Simulation summary

[PBEsol] Mn2Ni4MgGa in R-3m: formation energy = -0.17 eV per atom
[r²SCAN+rVV10] GaAlO3 in Cc (remark: doubtful: it includes the strain energy of another functional's geometry): formation energy = -2.65 eV per atom
[LDA] Sn3C2Ge in P3m1 (remark: doubtful: it includes the strain energy of another functional's geometry): formation energy = 0.77 eV per atom
[PBEsol] CuAlCl4 in P-42c: formation energy = -1.20 eV per atom
[PBE] TiVSi2 in No. 47: formation energy = -0.41 eV per atom
[rev-vdW-DF2] CrRuCl6 in No. 146: formation energy = -0.96 eV per atom
[PBEsol] In3AlO6 in No. 146 (remark: doubtful: it includes the strain energy of another functional's geometry): formation energy = -1.98 eV per atom
[PBE] LaMn9Si4 in No. 140: formation energy = -0.37 eV per atom
[PBEsol] ZrTi3Si4 in No. 6 (remark: doubtful: it includes the strain energy of another functional's geometry): formation energy = -0.87 eV per atom
[SCAN] B2 WMo: formation energy = -0.01 eV per atom
[PET-OMAD-S (machine-learned potential)] Pt2S3Se in No. 156 (remark: doubtful: it includes the strain energy of another functional's geometry): formation energy = -0.41 eV per atom
[PET-OMat-S (machine-learned potential)] LaIr3Si2 in P6/mmm: formation energy = -0.94 eV per atom